Computed values

| crystal | symmetry | case | theory | result |
|---|---|---|---|---|
| rocksalt YP | - | r2SCAN-relaxed structure | r2SCAN + SOC | ballistic conductance per area (across the (001) plane) 0.0708 ×10¹⁵ S/m²; ballistic conductance per area (across the (110) plane) 0.0718 ×10¹⁵ S/m²; ballistic conductance per area (across the (111) plane) 0.0732 ×10¹⁵ S/m² |
| Au4Al | No. 198 | r2SCAN-relaxed structure | HSE06 | ballistic conductance per area (across the (001) plane) 0.340 ×10¹⁵ S/m²; ballistic conductance per area (across the (110) plane) 0.344 ×10¹⁵ S/m²; ballistic conductance per area (across the (111) plane) 0.348 ×10¹⁵ S/m² |
| Pt2Mo-type VNi2 | - | r2SCAN-relaxed structure, a < b < c | HSE06 | ballistic conductance per area (across the (001) plane) 0.686 ×10¹⁵ S/m²; ballistic conductance per area (across the (100) plane) 1.48 ×10¹⁵ S/m²; ballistic conductance per area (across the (010) plane) 1.14 ×10¹⁵ S/m²; ballistic conductance per area (across the (110) plane) 1.38 ×10¹⁵ S/m²; ballistic conductance per area (across the (101) plane) 1.43 ×10¹⁵ S/m²; ballistic conductance per area (across the (011) plane) 1.07 ×10¹⁵ S/m² |
| CaGaGe | No. 194 | r2SCAN-relaxed structure | r2SCAN + SOC | ballistic conductance per area (across the (0001) plane) 0.221 ×10¹⁵ S/m²; ballistic conductance per area (across the (10-10) plane) 0.129 ×10¹⁵ S/m²; ballistic conductance per area (across the (11-20) plane) 0.125 ×10¹⁵ S/m²; ballistic conductance per area (across the (10-11) plane) 0.137 ×10¹⁵ S/m² |